(010)-oriented monoclinic Nb5GaSn2 surface (C2/c), slab thickness = 10.6 Å by r2SCAN → vacuum work function 4.3 eV
monoclinic Tl2SnF2Br3Cl (Cm) by rev-vdW-DF2 → formation energy -1.5 eV/atom
tetragonal Pb4GeTe5 (I4) by r2SCAN (remark: doubtful) → hole effective mass (harmonic mean over directions) 0.192 m_0
orthorhombic Ga2NP (Pmc21) by r2SCAN → volume per atom 15 A^3/atom
tetragonal Hf2Si (I4/mcm), silicon-site aluminum, site fraction 1/8 by PET-OMat-S (machine-learned potential) → ΔE_sub 1.3 eV
(110)-oriented cubic TaCo2Al surface (Fm-3m), slab thickness = 4.2 Å by HISS (remark: doubtful: it includes the strain energy of another functional's geometry) → surface energy per unit area 2.7 J m-2
monoclinic ZnIn5Te8 (C2) by LDA → mean density of states in a window of roughly ±0.4 eV centred on E_F 0.385 states/eV per atom
cubic Mo3Al2C (P4132), molybdenum-site chromium, site fraction 1/12 by OFR2 (remark: doubtful: it includes the strain energy of another functional's geometry) → ΔE_sub 0.1 eV
AgVF6 (R-3), neutral F vacancy, 32-atom cell, from the pure elements by WC (remark: doubtful: it includes the strain energy of another functional's geometry) → formation enthalpy 2.9 eV
ScZrPd6 (P4/mmm), Hf substituting for Zr, 1 in 4 by HSE06 (remark: doubtful: it includes the strain energy of another functional's geometry) → ΔE_sub -0.2 eV
Pt3SeS5 (Cm) by HSE06+D3 (remark: doubtful) → electron effective mass 0.30 m_0
(100)-oriented tetragonal Ag7Al surface (I4/mmm), slab thickness = 10.1 Å by EV93 → vacuum work function 3.6 eV
(001)-oriented monoclinic Zr2Ti2C3 surface (C2/m), slab thickness = 15.8 Å by r2SCAN → average distance from each atom to its closest neighbor 2.148 Å, separation of the film's two opposite outermost atomic planes 14.11 Å, separation of the closest pair of atoms 2.030 Å
rhombohedral B13C2 (R-3m), boron-site indium (next to 2 C), site fraction 1/26 by r2SCAN → a-axis length 5.641 Å, lattice constant c 12.68 Å, mean dopant-site bond length (CN = 2) 1.990 Å, per-atom volume change ΔV/V_0 4.601 %
cubic Mg2NiCu (Fm-3m) by HSE12s → computed E_g 0.0 eV
trigonal ordered Sn0.3125Ge0.375Si0.3125 (P3m1), neutral germanium vacancy defect (site 1 of 6), 64-site supercell by r2SCAN → mean outward displacement of first-shell atoms from the defect site -0.061 Å, largest displacement magnitude among host-lattice atoms 0.313 Å
orthorhombic ZrSnS4 (Pmn21), sheet, 1 monolayer by HSE06 → computed E_g 1.2 eV
rhombohedral CsBr3 (R-3m), bromine-site sulfur (2-fold site), site fraction 1/24 by AM05 → net spin magnetisation per cell 0.999 μ_B, maximum local spin moment 0.405 μ_B
orthorhombic ZrNiBi (Cmcm), sheet, 1 monolayer by BEEF-vdW (remark: doubtful: it includes the strain energy of another functional's geometry) → formation energy -0.3 eV/atom
PtZn3 (Pm-3m), neutral Pt vacancy, 32-atom cell by r²SCAN+D3(BJ) → mean density of states in a window of roughly ±0.4 eV centred on E_F 0.290 states/eV per atom
trigonal Ca2MgS3 (P-3m1) by PBEsol → formation energy -2.0 eV/atom
(110)-oriented tetragonal RhAu8 surface (I4/mmm), slab thickness = 12.1 Å by vdW-DF3-opt1 → mean density of states in a window of roughly ±0.2 eV centred on E_F 0.523 states/eV per atom
tetragonal RuRhPt2Co2Al6 (I4mm) by PBEsol → total magnetic moment per atom 0.1 μ_B/atom
Hf2ZnN (R-3m), (11-20) surface, 4.8 Å film by LDA → vacuum work function 3.4 eV
orthorhombic Ag2HgSnS2Se2 (Fmm2) by LDA → Hill shear modulus 15.45 GPa, Young's modulus (Voigt–Reuss–Hill average) 42.82 GPa, Poisson's ratio (Hill) 0.386
rhombohedral BeCd2Zn5Te8 (R3m), neutral zinc vacancy defect (site 3 of 5), 48-site supercell by r2SCAN → mean outward displacement of first-shell atoms from the defect site -0.140 Å, largest displacement magnitude among host-lattice atoms 0.290 Å
cubic GdCu4In (F-43m), neutral antisite copper on the indium sublattice, supercell size: 24 atoms, reference: pure elements by MACE-MPA-0 (machine-learned potential) → formation enthalpy 0.6 eV
MgNi4As2 (P42/mnm), (001) surface, 9.1 Å film by OFR2 → vacuum work function 4.6 eV
triclinic Ta2TiPt2Se10 (P1), neutral native selenium interstitial, supercell size: 30 atoms, reference: pure elements by r²SCAN+rVV10 (remark: doubtful: it includes the strain energy of another functional's geometry) → formation enthalpy 1.9 eV
cubic Laves phase ZrCo2, zirconium-site hafnium, site fraction 1/8 by r2SCAN → mean density of states in a window of roughly ±0.4 eV centred on E_F 1.203 states/eV per atom
(001)-oriented monoclinic YCu3P2 surface (C2/m), slab thickness = 19.0 Å by HSEsol → vacuum work function 2.5 eV
(11-20)-oriented rhombohedral Sc4RhAu2Ag surface (R-3m), slab thickness = 9.4 Å by SevenNet-0 (machine-learned potential) → surface energy per unit area 0.8 J m-2